{"formula": "monoclinic indium gallium aluminum phosphide InGa₂AlP₄", "sg": "Pm", "xc": "DFT-PBEsol", "formation energy [eV per atom]": -0.38}
{"formula": "CoFe", "sg": "Amm2", "xc": "DFT-r2SCAN", "remark": "doubtful: it includes the strain energy of another functional's geometry", "formation energy [eV per atom]": -0.12}
{"formula": "orthorhombic copper indium nitride Cu₂InN", "sg": "Cmcm", "xc": "DFT-PBE", "formation energy [eV per atom]": 0.40}
{"formula": "hexagonal Ho₅Pr₃CoCd₃ intermetallic", "sg": "P6₃mc", "xc": "DFT-PBE", "formation energy [eV per atom]": -0.20}
{"formula": "rhombohedral CGeSn₂", "sg": "R3m", "xc": "revPBE", "formation energy [eV per atom]": 0.64}
{"formula": "WMoS3Se", "sg": "P3m1", "xc": "PBE+D3(BJ)", "formation energy [eV per atom]": -0.89}
{"formula": "monoclinic Pb₃Se₂Te", "sg": "C2/c", "xc": "rev-vdW-DF2", "remark": "doubtful: it includes the strain energy of another functional's geometry", "formation energy [eV per atom]": -0.51}
{"formula": "rhombohedral hafnium nickel silicide HfNiSi₄", "sg": "R3̄m", "xc": "DFT-PBEsol", "formation energy [eV per atom]": -0.43}